TlLaGeSe4 (space group Pbca), Pb on Tl's site, in the growth that favours it most
functional: r²SCAN+rVV10 with HSE06 band edges
remark: further charges may be stable
formation energy with the Fermi level at midgap: 0.55 eV

perovskite BaZrS3 (space group Pnma), F on S's site, site 4c at 0.5 0.25 0.56
functional: hybrid DFT (HSE06)
donor level (+/0) above E_v: 1.81 eV
donor ionization energy (+/0): 0.00 eV

Y3SeO7 (space group C2221), (101) surface, ending in Y (out of Y2Se) over YSe (out of Y2Se), Y, O, O and O
functional: DFT (r2SCAN)
displacement of surface yttrium atoms away from the middle of the slab: -0.61 Å

YSi₃N₅ (space group P2₁2₁2₁), Zr-for-Y substitution
functional: r²SCAN with HSE06 band edges
ZPL energy for hole capture by the 0 charge state: 3.38 eV
Franck–Condon shift for hole capture at charge 0: 0.63 eV
average vibrational quantum for hole capture by a center of charge 0: 70 meV
lower-bound estimate of the Huang–Rhys parameter S for hole trapping in charge state 0: 8.9
crossing-point barrier for nonradiative multiphonon hole capture by the center in charge state 0: 3.02 eV
luminescence band maximum for radiative capture of a hole by the defect with charge 0: 2.75 eV

Ta₂O₃(TeO₃)₂ (space group P2₁/c), O interstitial, in the growth limit that most favours this defect
functional: r²SCAN with HSE06 band edges
remark: further charges may be stable
formation energy with the Fermi level at midgap: 2.10 eV

AlMoO₃ (space group P2₁/m), neutral O vacancy, 2e site (0.26, 0.25, 0.39), under O-rich conditions
functional: r²SCAN+U
defect formation enthalpy ΔH_f: 5.5 eV

Cr2AlC MAX phase (space group P63/mmc), dilute Zr solute
functional: DFT (r2SCAN)
remark: it replaces Cr
solution enthalpy at the solid solubility limit: 1.96 eV
volume change of the host lattice: 10.2 Å³ per solute atom

Sr₅Al₂Sb₆ (space group Pnma), O-for-Sb substitution, defect on 8d at 0.17, 0.56, 0.17, under the growth conditions where it forms most easily
functional: r²SCAN+rVV10 with HSE06 band edges
remark: further charges may be stable
formation energy with the Fermi level at midgap: 2.39 eV

diamond-cubic Ge, Ga-As pair (Ga_{Ge}–As_{Ge})
functional: DFT (r2SCAN)
pair binding energy ((As_{Ge}-Ga_{Ge})⁰ formed from As_{Ge}⁺ + Ga_{Ge}⁻, positive if bound): 0.51 eV

CaAl₂O₄ (space group P2₁/m), Cl-for-O substitution, Wyckoff position 2e at (0.04, 0.25, 0.7)
functional: hybrid DFT (HSE06)
remark: further charges may be stable
donor level (+/0) above E_v: 6.09 eV
donor ionization energy (+/0): 0.79 eV

TiTa₃C₄ (space group Pm3̄m), neutral Ti vacancy, titanium chemical potential at its upper limit
functional: DFT (r2SCAN)
defect formation enthalpy ΔH_f: 5.0 eV

SrIn₂Se₄ (space group Fddd), Se-on-In antisite defect, Wyckoff position 32h (0.09, 0.0, 0.95), at the chemical potential limit most favourable to the defect
functional: r²SCAN+rVV10 with HSE06 band edges
remark: further charges may be stable
formation energy with the Fermi level at midgap: 1.33 eV

CaTa2O6 (space group C2/m), (10-1) surface, ending in O over O and TaO, from the bulk band edges
functional: hybrid DFT (HSE06)
ionization potential: 8.3 eV

SrAu₂SnS₄(101) surface (space group I222), outermost layer half a plane of Au, subsurface S, from the bulk band edges
functional: r²SCAN+rVV10
electron affinity: 4.7 eV

Rh2O3(III)-type In₂O₃(010) surface, outermost layer O, subsurface O and O
functional: DFT (r2SCAN)
γ_surf: 1.4 J/m^2

MgZnSi₂As₄(101) surface (space group I4̄), outermost layer half a plane of As, subsurface Mg, from the bulk band edges
functional: hybrid DFT (HSE06)
ionization potential: 4.8 eV